When Cl substituting for O (4-fold site) in KNaTa2O6 [P4/mmm] (1 in 24) is calculated with BLYP (remark: doubtful: it includes the strain energy of another functional's geometry), the substitutional energy is 3.91 eV.
We ran DFT-PBEsol on a Pb-on-In substitution (PbIn) (site 1 of 3) in triclinic In3Al2As4Sb [P1, No. 1] (1 in 9) and found that its substitutional energy is 1.16 eV.
When a S-on-Sb substitution (SSb) in half-Heusler ZrCoSb (1 in 8) is calculated with DFT-PBE (remark: doubtful: it includes the strain energy of another functional's geometry), the substitutional energy is 0.81 eV.
When a Bi-on-Si substitution (BiSi) in rhombohedral NbSiC2 [R3m, No. 160] (1 in 7) is calculated with DFT-PBEsol, the substitutional energy is 3.16 eV.
When Al substituting for Fe in Fe [I4/mmm] (1 in 32) is calculated with SevenNet-0 (machine-learned potential) (remark: doubtful: it relaxed to a cell whose proportions differ from the given one's by over 8%), the substitutional energy is -0.75 eV.
When N substituting for O (site 2 of 3) in TaNb3O8 [Cmmm] (1 in 16) is calculated with DFT-PBEsol (remark: doubtful: it includes the strain energy of another functional's geometry), the substitutional energy is 2.44 eV.
When Bi substituting for Ta in Ta3CN2 [R32] (1 in 12) is calculated with r2SCAN+SOC (remark: doubtful: it includes the strain energy of another functional's geometry), the substitutional energy is 6.45 eV.
When an Al-on-Ga substitution (AlGa) in monoclinic In2GaSb2As [Cm, No. 8] (1 in 6) is calculated with DFT-r2SCAN, the substitutional energy is -0.18 eV.
We ran DFT-PBEsol on a Sn-on-In substitution (SnIn) in rhombohedral InF3 [R-3c, No. 167] (1 in 8) (remark: doubtful: it includes the strain energy of another functional's geometry) and found that its substitutional energy is 1.21 eV.
We ran DFT-r2SCAN on Co substituting for Ni (9-fold site) in Ni2Al5 [P63/mmc] (1 in 8) and found that its substitutional energy is 0.08 eV.
When Zn substituting for B in RbMgBO3 [P63/mmc] (1 in 6) is calculated with DFT-PBEsol, the substitutional energy is 4.99 eV.
We ran PET-OMat-S (machine-learned potential) on a Sn-on-As substitution (SnAs) in orthorhombic SrAuAs [Cmcm, No. 63] (under +3% of biaxial strain in the (10-10) plane (on the ordered crystal's own axes), 1 in 8) and found that its substitutional energy is 0.75 eV.
We ran DFT-r2SCAN on a Sn-on-Al substitution (SnAl) in rhombohedral AlGa3O6 [R3, No. 146] (1 in 4) (remark: doubtful: it includes the strain energy of another functional's geometry) and found that its substitutional energy is 6.50 eV.
When Ir substituting for Nb in rhombohedral KNbO3 [R3m] (1 in 9) is calculated with DFT-r2SCAN, the substitutional energy is 8.39 eV.
When a Fe-on-Sn substitution (FeSn) (site 2 of 3) in orthorhombic HfSn3O8 [Pmmm, No. 47] (1 in 6) is calculated with DFT-r2SCAN, the substitutional energy is 2.71 eV.
When an I-on-Te substitution (ITe) (next to 6 In) in trigonal In2GaTe3 [P-3m1, No. 164] (1 in 12) is calculated with DFT-r2SCAN, the substitutional energy is -0.01 eV.